crystal & space group & case & method & remark & result \\
\hline
trigonal YScInN$_{3}$ & P3m1, #156 & - & mBJ & doubtful & directionally averaged hole effective mass (harmonic mean) 0.496 m_e \\
tetragonal ordered Ga$_{0.5}$Al$_{0.5}$Sb & P$\bar{4}$m2, #115 & - & PBE & - & directionally averaged hole effective mass (harmonic mean) 0.080 m_e \\
Ba3CdF8 & Pm-3m & - & GLLB-SC & doubtful & directionally averaged hole effective mass (harmonic mean) 3.494 m_e \\
CaCN2 & R-3m & - & AM05 & - & directionally averaged hole effective mass (harmonic mean) 0.841 m_e \\
trigonal ScYGaN$_{3}$ & P3m1, #156 & - & PBEsol & - & directionally averaged hole effective mass (harmonic mean) 0.620 m_e; isotropic shear modulus μ (Hill approximation) 81.10 GPa; Young's modulus E in the Hill approximation 213.7 GPa; single-crystal elastic constant C11 348.5 GPa; single-crystal elastic constant C12 140.5 GPa \\
2H-stannic sulfide & P$\bar{3}$m1, #164 & - & PBE+rVV10L & doubtful & directionally averaged hole effective mass (harmonic mean) 1.535 m_e \\
tetragonal Rb$_{3}$VO$_{8}$ & I$\bar{4}$2m, #121 & - & LDA & doubtful & directionally averaged hole effective mass (harmonic mean) 3.562 m_e \\
tetragonal Sc$_{2}$GaN$_{3}$ & I4/mmm, #139 & -1.5% uniaxial strain along [001] & PBE & - & directionally averaged hole effective mass (harmonic mean) 0.354 m_e \\